DFT results

[r2SCAN meta-GGA] Pd4Si (space group Cmmm): magnetization M = 0.00 Bohr magnetons per atom